First-principles data

the reaction SiH2OC(CH3)(CHC(CH3)(O))* → SiHOC(CH3)(CHC(CH3)(O))* + H* on Rh(100) / harmonic transition-state theory on rev-vdW-DF2 (remark: this method missed its lab check on barriers) / log10 of the forward rate constant in s⁻¹ (200 °C): 10.5 / log10 of the forward rate constant in s⁻¹ (300 °C): 11.0 / log10 of the forward rate constant in s⁻¹ (400 °C): 11.4 / log10 of the backward rate constant in s⁻¹ (300 °C, per site at unit coverages): 1.7